Q: What does LAK give for Ba$_{2}$MgS$_{2}$I$_{2}$ (I4/mmm)?
A: The formation energy per atom is -2.1 eV/atom.

Task: estimate the LAK result for WNi$_{3}$ (Pm$\bar{3}$n) (remark: doubtful: it includes the strain energy of another functional's geometry).
Answer: formation energy per atom 0.1 eV/atom

Task: estimate the DFT (LDA) result for MgBeZnTe$_{3}$ (P3m1).
Answer: formation energy per atom -0.5 eV/atom

Task: estimate the MACE-MPA-0+D3(BJ) (machine-learned potential) result for Ba2Bi2O5 (P21/c).
Answer: formation energy per atom -2.1 eV/atom

Q: What does DFT (LDA) give for ordered CdSe$_{0.8}$Te$_{0.2}$ (I4/mmm) (remark: doubtful: it includes the strain energy of another functional's geometry)?
A: The formation energy per atom is -0.4 eV/atom.

Q: What does MACE-MPA-0 (machine-learned potential) give for Ti$_{2}$Pt$_{2}$NiCuAl$_{2}$ (P$\bar{4}$m2)?
A: The formation energy per atom is -0.8 eV/atom.

Q: What does rev-vdW-DF2 give for ordered AlP$_{0.75}$Sb$_{0.25}$ (I$\bar{4}$2m) (remark: doubtful: it includes the strain energy of another functional's geometry)?
A: The formation energy per atom is -0.5 eV/atom.

Task: estimate the rVV10 result for Pt3SeS5 (R3).
Answer: formation energy per atom -0.4 eV/atom

As measured, BeS (F-43m) has a formation enthalpy of -234 kJ/mol (298 K).
Q: What does hybrid DFT (HSE06) give for BeS (P42/mnm) (remark: doubtful: it includes the strain energy of another functional's geometry)?
A: The formation energy per atom is -1.1 eV/atom.

Task: estimate the r²SCAN+rVV10 result for ordered In$_{0.6}$Al$_{0.4}$P$_{0.6}$As$_{0.4}$ (Imm2).
Answer: formation energy per atom -0.5 eV/atom

Q: What does hybrid DFT (HSE06) give for Pt$_{2}$Pd$_{2}$In (Immm)?
A: The formation energy per atom is -0.4 eV/atom.

Task: estimate the MACE-MPA-0 (machine-learned potential) result for Ta$_{4}$N$_{2}$PAs (P$\bar{6}$m2).
Answer: formation energy per atom -0.8 eV/atom

Q: What does DFT-PBEsol give for HfSc$_{3}$Ni$_{2}$ (Fmm2)?
A: The formation energy per atom is -0.3 eV/atom.

Task: estimate the r²SCAN+SOC result for ordered Ga$_{0.5}$Al$_{0.5}$P$_{0.25}$Sb$_{0.75}$ (R3m).
Answer: formation energy per atom -0.3 eV/atom

Task: estimate the PET-OMAD-S (machine-learned potential) result for Cs$_{3}$AgBr$_{4}$ (Pm$\bar{3}$m).
Answer: formation energy per atom -1.3 eV/atom

Q: What does PET-OMat-S+D3(BJ) (machine-learned potential) give for Cs4H4TeSSe2 (Cm)?
A: The formation energy per atom is -0.7 eV/atom.